With HSE06, we obtain for Br adatom on a freestanding 2H-MoS2 monolayer (remark: not checked against measurements) a binding energy of the free neutral atom to the sheet (positive if bound) of 0.39 eV.
Calculations on a C atom (bonded to F and 2 C; one of 2 alike) of intact adsorbed hexafluorobutadiene on clean TiN(100) (adsorbed at a surface density of 0.86 × 10¹⁴ per cm²) with r2SCAN ΔSCF on r2SCAN+rVV10 geometries (remark: not checked against measurements; partly dissociated, with a bond stretched by over 18%; at best metastable, as a reacted form is lower) yield a core-level C 1s binding-energy shift (relative to C bonded to 2 C and F in gaseous C4F6, after adding the adsorbate-free surface's work function) of -4.94 eV, an initial-state part of the C 1s shift (relative to C bonded to 2 C and F in gaseous C4F6, after adding the adsorbate-free surface's work function) of -1.84 eV and a final-state (screening) part of the C 1s shift (relative to C bonded to 2 C and F in gaseous C4F6, after adding the adsorbate-free surface's work function) of -3.10 eV.
Calculations on wurtzite GaN with As on 2.08% of the anion sites (stress-free, Ga48N47As cell) with r2SCAN+rVV10 yield a volume per cation site of 22.97 Å³, a c/a ratio of 1.629 and a mean internal parameter u of 0.3766.
With transition-state theory on r2SCAN+rVV10, we obtain for the reaction Ru(tmm)(CO)3 → Ru(tmm)(CO)2* + CO (Ru(tmm)(CO)3 = tricarbonyl(trimethylenemethane)ruthenium) at a full inhibitor layer of acetic acid (bound by AcOH + OH* → C2H3O2* + H2O; 5.6 per nm²), less one molecule per cell, on Cu2O(100) surface bearing 5.6 bridging OH groups per nm², representing the native oxide of copper (A = 1.43 nm², P = 10 Pa) (remark: not checked against measurements; with estimated vibrations) a log10 of the prefactor of the reaction from the adsorbed state in s⁻¹ (250 °C) of 12.4 and a log10 of the rate constant of the reaction from the adsorbed state in s⁻¹ (250 °C) of -8.4.
Calculations on adsorbed InCl3 on amorphous InGaZnO4 at an OH coverage of 6.9 groups per nm² (molecular adsorbate, areal density 0.86 nm⁻²) with rev-vdW-DF2//r2SCAN+rVV10 (remark: not checked against measurements; partly dissociated, with a bond stretched by over 18%; one small patch, and a learned potential made the glass; counts from the monomer, though the vapour can be largely dimers; the surface is metastable, as it has a lower form; a bond of the surface opens) yield an adsorption energy (negative if bound) of -2.42 eV.
With HSE06 ΔSCF on r2SCAN+rVV10 geometries, we obtain for a C atom (bonded to 3 C and Pt) of gaseous trimethyl(methylcyclopentadienyl)platinum (Pt(MeCp)Me3) (isolated molecule) (remark: its lab check passed, but lacked some of these elements) a core-level C 1s binding energy (from the vacuum level, calibrated to one measured line) of 290.64 eV and a core-level C 1s binding-energy shift (relative to C bonded to 4 H in gaseous CH4) of -0.20 eV.
With ωB97M-V//ωB97X-D3(BJ), we obtain for the gas-phase dissociative electron attachment e⁻ + GaH3(OMe2) → GaH2(OMe2) + H⁻ (remark: not checked against measurements) a thermochemical threshold energy at 0 K of 2.76 eV.
With HSE06, we obtain for a silicon dangling bond backed by one atom each of germanium, oxygen and silicon with added sulfur close to where HfO2/SiO2 meets Si0.75Ge0.25(001) strained to silicon (depth 0.6 Å in Si0.75Ge0.25 from interface 1, upper Si0.75Ge0.25(001)/SiO2 interface) (remark: one site in one model; shallow levels aren't counted; a lower structure may be missing; the passivant also bonds to other atoms; the defect moves or rebonds away from this site) a stable charge with the Fermi level at the VBM of Si0.75Ge0.25 of 1 e and a stable charge with the Fermi level at the CBM of Si0.75Ge0.25 of -1 e.